Task: estimate the ωB97X-D3(BJ) result for the reactant-side complex (gas-phase protolysis, HfF4 + PH3 → Hf(PH2)F3 + HF) (singlet).
Answer: Hf-F internuclear distance for the bond broken in going from reactants to products 1.92 Å, bond order (Mayer) of the Hf–F bond broken on going from reactants to products 0.93, H-P internuclear distance for the bond broken in going from reactants to products 1.41 Å, bond order (Mayer) of the H–P bond broken on going from reactants to products 0.97, r_Hf–P (bond formed during the reaction) 2.87 Å and Mayer bond order for the hafnium–phosphorus bond established in the course of the reaction 0.32